First-principles data

4H-S2Sn
functional: r2SCAN+rVV10
rms displacement along one axis at 298 K (Sn): 0.108 Å
rms displacement along one axis at 298 K (S): 0.108 Å

ScRhSi (Pnma)
functional: r²SCAN
rms displacement along one axis at 298 K (Sc): 0.075 Å
rms displacement along one axis at 298 K (Rh): 0.064 Å
rms displacement along one axis at 298 K (Si): 0.071 Å

MAX-phase CGeTi2
functional: r²SCAN
rms displacement along one axis at 298 K (Ti): 0.057 Å
rms displacement along one axis at 298 K (Ge): 0.087 Å
rms displacement along one axis at 298 K (C): 0.062 Å

fergusonite-type EuO4Ta
functional: r²SCAN
rms displacement along one axis at 298 K (Eu): 0.064 Å
rms displacement along one axis at 298 K (Ta): 0.059 Å
rms displacement along one axis at 298 K (O): 0.079 Å

monoclinic As4Ba2Ga2Sr (C2/m)
functional: r2SCAN+rVV10
rms displacement along one axis at 298 K (Ba): 0.113 Å
rms displacement along one axis at 298 K (Sr): 0.100 Å
rms displacement along one axis at 298 K (Ga): 0.102 Å
rms displacement along one axis at 298 K (As): 0.100 Å

orthorhombic Gd7LuO12 (I212121)
functional: r²SCAN
rms displacement along one axis at 298 K (Gd): 0.065 Å
rms displacement along one axis at 298 K (Lu): 0.063 Å
rms displacement along one axis at 298 K (O): 0.078 Å

tetragonal Cu2GaMnTe4 (I-42m)
functional: r2SCAN+rVV10
rms displacement along one axis at 298 K (Cu): 0.134 Å
rms displacement along one axis at 298 K (Mn): 0.128 Å
rms displacement along one axis at 298 K (Ga): 0.122 Å
rms displacement along one axis at 298 K (Te): 0.117 Å

triclinic MoNd2O10Se2 (P-1)
functional: r²SCAN
rms displacement along one axis at 298 K (Nd): 0.075 Å
rms displacement along one axis at 298 K (Mo): 0.082 Å
rms displacement along one axis at 298 K (Se): 0.078 Å
rms displacement along one axis at 298 K (O): 0.105 Å

La5Nb2O12 (C2/m)
functional: r²SCAN
rms displacement along one axis at 298 K (La): 0.070 Å
rms displacement along one axis at 298 K (Nb): 0.067 Å
rms displacement along one axis at 298 K (O): 0.085 Å

monoclinic FeO6Sr2U (P21/c)
functional: r2SCAN+U
rms displacement along one axis at 298 K (Sr): 0.090 Å
rms displacement along one axis at 298 K (Fe): 0.075 Å
rms displacement along one axis at 298 K (U): 0.062 Å
rms displacement along one axis at 298 K (O): 0.097 Å

tetragonal CuGaI4 (I-4)
functional: r2SCAN+rVV10
rms displacement along one axis at 298 K (Cu): 0.170 Å
rms displacement along one axis at 298 K (Ga): 0.139 Å
rms displacement along one axis at 298 K (I): 0.154 Å

luzonite-type Ga3InN4
functional: r²SCAN
rms displacement along one axis at 298 K (In): 0.063 Å
rms displacement along one axis at 298 K (Ga): 0.061 Å
rms displacement along one axis at 298 K (N): 0.065 Å

monoclinic As2Zn
functional: r²SCAN
rms displacement along one axis at 298 K (Zn): 0.104 Å
rms displacement along one axis at 298 K (As): 0.091 Å

orthorhombic Cl5PrRb2 (Pnma)
functional: r2SCAN+rVV10
rms displacement along one axis at 298 K (Rb): 0.151 Å
rms displacement along one axis at 298 K (Pr): 0.117 Å
rms displacement along one axis at 298 K (Cl): 0.145 Å

hexagonal B6Ba2FNa3O12 (P63/m)
functional: r²SCAN
rms displacement along one axis at 298 K (Na): 0.124 Å
rms displacement along one axis at 298 K (Ba): 0.103 Å
rms displacement along one axis at 298 K (B): 0.100 Å
rms displacement along one axis at 298 K (O): 0.119 Å
rms displacement along one axis at 298 K (F): 0.119 Å

Al2GeTe (I-42d)
functional: r2SCAN+rVV10
rms displacement along one axis at 298 K (Al): 0.107 Å
rms displacement along one axis at 298 K (Ge): 0.100 Å
rms displacement along one axis at 298 K (Te): 0.096 Å

tetragonal Br2Na4O (I4/mmm)
functional: r²SCAN
rms displacement along one axis at 298 K (Na): 0.160 Å
rms displacement along one axis at 298 K (O): 0.105 Å
rms displacement along one axis at 298 K (Br): 0.141 Å

β-LaSc3(BO3)4 (R32)
functional: r²SCAN
rms displacement along one axis at 298 K (La): 0.095 Å
rms displacement along one axis at 298 K (Sc): 0.074 Å
rms displacement along one axis at 298 K (B): 0.080 Å
rms displacement along one axis at 298 K (O): 0.103 Å

orthorhombic CrF5 (Pbcm)
functional: r2SCAN+U+rVV10
rms displacement along one axis at 298 K (Cr): 0.128 Å
rms displacement along one axis at 298 K (F): 0.168 Å

ScAu4 (I4/m)
functional: r²SCAN
rms displacement along one axis at 298 K (Sc): 0.080 Å
rms displacement along one axis at 298 K (Au): 0.087 Å

cubic Ba2Ir3O9 (I23)
functional: r²SCAN
rms displacement along one axis at 298 K (Ba): 0.096 Å
rms displacement along one axis at 298 K (Ir): 0.059 Å
rms displacement along one axis at 298 K (O): 0.081 Å

Ba3Nb2MoO9 (P-3m1)
functional: r2SCAN+U
rms displacement along one axis at 298 K (Ba): 0.077 Å
rms displacement along one axis at 298 K (Nb): 0.053 Å
rms displacement along one axis at 298 K (Mo): 0.051 Å
rms displacement along one axis at 298 K (O): 0.080 Å

full-Heusler AlAu2Sc
functional: r²SCAN
rms displacement along one axis at 298 K (Sc): 0.123 Å
rms displacement along one axis at 298 K (Au): 0.155 Å
rms displacement along one axis at 298 K (Al): 0.105 Å

monoclinic Cu2O7Sr4 (P21/c)
functional: r²SCAN
rms displacement along one axis at 298 K (Sr): 0.077 Å
rms displacement along one axis at 298 K (Cu): 0.065 Å
rms displacement along one axis at 298 K (O): 0.088 Å

monoclinic Cu3SSe2TaTe (Cm)
functional: r²SCAN
rms displacement along one axis at 298 K (Cu): 0.119 Å
rms displacement along one axis at 298 K (Ta): 0.081 Å
rms displacement along one axis at 298 K (Te): 0.100 Å
rms displacement along one axis at 298 K (Se): 0.100 Å
rms displacement along one axis at 298 K (S): 0.100 Å

Nd(HCO2)3 (R3m)
functional: r²SCAN
rms displacement along one axis at 298 K (Nd): 0.075 Å
rms displacement along one axis at 298 K (H): 0.209 Å
rms displacement along one axis at 298 K (C): 0.108 Å
rms displacement along one axis at 298 K (O): 0.116 Å

HfBeSi (P63/mmc)
functional: r²SCAN
rms displacement along one axis at 298 K (Hf): 0.056 Å
rms displacement along one axis at 298 K (Be): 0.075 Å
rms displacement along one axis at 298 K (Si): 0.060 Å

tetragonal AlO4Pt (I41md)
functional: r²SCAN
rms displacement along one axis at 298 K (Pt): 0.043 Å
rms displacement along one axis at 298 K (Al): 0.059 Å
rms displacement along one axis at 298 K (O): 0.064 Å

CuFeAlO4 (P21)
functional: r2SCAN+U
rms displacement along one axis at 298 K (Cu): 0.071 Å
rms displacement along one axis at 298 K (Fe): 0.066 Å
rms displacement along one axis at 298 K (Al): 0.067 Å
rms displacement along one axis at 298 K (O): 0.079 Å

orthorhombic B3Be4CsO9 (Pnma)
functional: r²SCAN
rms displacement along one axis at 298 K (Cs): 0.118 Å
rms displacement along one axis at 298 K (Be): 0.076 Å
rms displacement along one axis at 298 K (B): 0.072 Å
rms displacement along one axis at 298 K (O): 0.082 Å

orthorhombic CuO3Y (Pnma)
functional: r²SCAN
rms displacement along one axis at 298 K (Y): 0.067 Å
rms displacement along one axis at 298 K (Cu): 0.067 Å
rms displacement along one axis at 298 K (O): 0.077 Å

trigonal Ge2Te3 (P-31m)
functional: r2SCAN+rVV10
rms displacement along one axis at 298 K (Ge): 0.129 Å
rms displacement along one axis at 298 K (Te): 0.124 Å